Calculated properties

CaSnS3 (space group Pm-3m) (at 12 gigapascals) was studied in vdW-DF-cx, where its D(E) averaged from about 0.2 eV below to about 0.2 eV above EF equals 0.362 states/eV per atom, its Voigt–Reuss–Hill shear modulus equals 38.10 GPa, its VRH Young's modulus equals 102.4 GPa, its second-order elastic constant C11 equals 223.4 GPa, its second-order elastic constant C12 equals 51.76 GPa and its second-order elastic constant C44 equals 20.56 GPa. BaLa2Ir (space group R-3m) (+1% biaxial strain in the (0001) plane) was studied in LDA (VWN), where its D(E) averaged from about 0.2 eV below to about 0.2 eV above EF equals 0.907 states/eV per atom. Sr6IrO (space group P-31m) (uniaxial strain ε = +1.6% along [0001]) was studied in vdW-DF2, where its D(E) averaged from about 0.2 eV below to about 0.2 eV above EF equals 0.606 states/eV per atom, its strain-induced change in total energy equals 1.859 meV atom⁻¹ and its uniaxial stress (+ tensile, − compressive) equals 0.876 GPa. Within vdW-DF-C09, PtPd2Zn6 (space group C2/m) (-0.75% (001) biaxial strain) is found to have a D(E) averaged from about 0.2 eV below to about 0.2 eV above EF of 0.253 states/eV per atom. Zr6GaP2 (space group P-62m) (+1.5% (0001) biaxial strain) was studied in r2SCAN+D3(BJ)-ATM+SOC, where its D(E) averaged from about 0.2 eV below to about 0.2 eV above EF equals 0.295 states/eV per atom, its strain-induced change in total energy equals 6.627 meV atom⁻¹ and its average in-plane stress (tensile positive) equals 3.695 GPa. Within DFT-PBEsol, WMoIr2Co4 (space group Amm2) (+1% biaxial strain parallel to (001), zero out-of-plane strain) is found to have a D(E) averaged from about 0.2 eV below to about 0.2 eV above EF of 0.781 states/eV per atom, a spin polarization around the Fermi energy of 6.71 %, a largest local magnetic moment (spin contribution) of 0.588 μ_B, a strain-induced change in total energy of 5.482 meV atom⁻¹ and an average in-plane stress (tensile positive) of 6.947 GPa. Within DFT-HSE06, MoRu6Co3 (space group P3m1) (+1% (10-10) biaxial strain) is found to have a D(E) averaged from about 0.2 eV below to about 0.2 eV above EF of 0.534 states/eV per atom, a spin polarization around the Fermi energy of 4.16 % and a largest local magnetic moment (spin contribution) of 2.289 μ_B. Within OFR2, AsSe2 (space group R-3m) is found to have a D(E) averaged from about 0.2 eV below to about 0.2 eV above EF of 0.543 states/eV per atom. Within SOGGA, Hf3FeCu (space group Fmmm) is found to have a D(E) averaged from about 0.2 eV below to about 0.2 eV above EF of 0.899 states/eV per atom. Within DFT (LDA), MnGa2Al6 (space group P-62m) (+2% uniaxial strain along [0001], other dimensions held) (remark: doubtful) is found to have a D(E) averaged from about 0.2 eV below to about 0.2 eV above EF of 0.344 states/eV per atom. Within DFT-PBEsol, HgCd2S2Se (space group I4mm) is found to have a D(E) averaged from about 0.2 eV below to about 0.2 eV above EF of 0.338 states/eV per atom. W (space group Im-3m) (-1.5% uniaxial strain along [110], other dimensions held) was studied in TM, where its D(E) averaged from about 0.2 eV below to about 0.2 eV above EF equals 0.421 states/eV per atom, its average vF equals 8.110 10⁵ m/s, its strain-induced change in total energy equals 6.851 meV atom⁻¹ and its uniaxial stress (+ tensile, − compressive) equals -8.999 GPa. TiNi3Au2 (space group Cmmm) (lattice parameters set to TiPd3Au2 values) was studied in DFT-PBEsol, where its D(E) averaged from about 0.2 eV below to about 0.2 eV above EF equals 0.653 states/eV per atom. α′-Ag3In (space group Pm-3m) (uniaxial strain ε = +1.2% along [110]) was studied in vdW-DF2, where its D(E) averaged from about 0.2 eV below to about 0.2 eV above EF equals 0.349 states/eV per atom, its average vF equals 10.90 10⁵ m/s, its strain-induced change in total energy equals -0.170 meV atom⁻¹ and its uniaxial stress (+ tensile, − compressive) equals 0.115 GPa. Ba2PtCuSb2 (space group P-6m2) (+3% (0001) biaxial strain) was studied in TPSS, where its D(E) averaged from about 0.2 eV below to about 0.2 eV above EF equals 0.536 states/eV per atom. Within DFT (LDA), V6GaPt (space group Pm-3) is found to have a D(E) averaged from about 0.2 eV below to about 0.2 eV above EF of 1.509 states/eV per atom.